First-principles data

At the r2SCAN level, ZnCo4S5 (I-4m2) shows a D_calc of 4.21 g/cc, a signed distance to the hull of all other phases (positive above) of 9 meV per atom and a cohesive energy of 4.11 eV/atom.

According to r2SCAN+U, NiVCl6 (R3) has a D_calc of 2.80 g/cc and a signed distance to the hull of all other phases (positive above) of 18 meV per atom.

According to r2SCAN+rVV10, In2GeSe5 (P-1) has a D_calc of 5.65 g/cc, a signed distance to the hull of all other phases (positive above) of 62 meV per atom and a cohesive energy of 3.33 eV/atom.

According to r2SCAN, MgTa (P4/mmm) has a D_calc of 9.05 g/cc, a signed distance to the hull of all other phases (positive above) of 372 meV per atom, a cohesive energy of 4.47 eV/atom and an electronic density of states at the Fermi level N(EF) of 0.92 per eV per atom.

According to r2SCAN, Mg5In3N4 (P-3m1) (no spin) has a D_calc of 4.67 g/cc, a cohesive energy of 3.42 eV/atom and an electronic density of states at the Fermi level N(EF) of 0.115 per eV per atom.

At the r2SCAN level, Mg4HfN4 (R-3m) shows a D_calc of 5.27 g/cc, a signed distance to the hull of all other phases (positive above) of 208 meV per atom and a cohesive energy of 4.65 eV/atom.

At the r2SCAN level, NaFe4Sb12 (Im-3) shows a D_calc of 7.23 g/cc, a signed distance to the hull of all other phases (positive above) of 37 meV per atom, a cohesive energy of 2.97 eV/atom and an electronic density of states at the Fermi level N(EF) of 0.35 per eV per atom.

At the r2SCAN level, AlGe2N3 (P-6m2) shows a D_calc of 3.74 g/cc, a signed distance to the hull of all other phases (positive above) of 346 meV per atom and a cohesive energy of 4.58 eV/atom.